Simulation summary

According to RPBE//r2SCAN+rVV10, the etch step (*O)2Si(OH)2 + HBr(g) → (*O)2SiBr(OH) + H2O(g) (HBr replacing OH) on α-quartz SiO2(0001) with 9.7 geminal OH groups per nm² (surface unit cell of 1.44 nm²) (remark: r2SCAN+rVV10 missed its lab check on barriers) has an intrinsic barrier from the adsorbed state of 1.18 eV, an ETS − E_separated reactants of 1.28 eV, a reverse barrier from the adsorbed products of 0.55 eV and an overall barrier height with desorption, max(Ej − Ei) for state j after state i of 1.28 eV.